First-principles data

When CuNiCoS4 (Imma) is calculated with DFT (r2SCAN), the mean interband ε2 from 800 to 2500 nm is 18. When RhGaAl₂ (Cmcm) is calculated with DFT (r2SCAN), the mean interband ε2 from 800 to 2500 nm is 25. We ran DFT (r2SCAN) on Hf₃Pd₂N (Cmmm) and found that its mean interband ε2 from 800 to 2500 nm is 29. When Sc6Ru5Ge (Immm) is calculated with DFT (r2SCAN), the mean interband ε2 from 800 to 2500 nm is 44. When Ti₂NbGa₃ (Cmmm) is calculated with DFT (r2SCAN), the mean interband ε2 from 800 to 2500 nm is 32. We ran DFT (r2SCAN) on Y2Os2Ge2B (C2/m) and found that its mean interband ε2 from 800 to 2500 nm is 18. We ran DFT (r2SCAN) on TiIr₅ (Cmmm) and found that its mean interband ε2 from 800 to 2500 nm is 66. We ran DFT (r2SCAN) on NbWMo₂ (P4/mmm) and found that its mean interband ε2 from 800 to 2500 nm is 29.